DFT results

- melt-quenched amorphous InGaZnO$_4$ (quench rate 270 K/ps), O atom (bonded to 2 In and 2 Zn; 3.59 Å from the defect) at an O vacancy holding one H (charge -1; as H on metal; the missing O was bonded to 1 In, 1 Ga and 1 Zn; nearest metals Zn at 1.6 Å, In at 2.0 Å, Ga at 2.5 Å, Zn at 3.1 Å and Zn at 3.5 Å): LAK on r2SCAN geometries (remark: such values missed their lab check; a learned potential made the glass; it may ionize in a larger cell; metals trap two of the electrons, and in HSE06 such forms are almost never as stable as charge +1; includes a lasting rearrangement of the glass) NQCC C_Q for ¹⁷O 1.30 MHz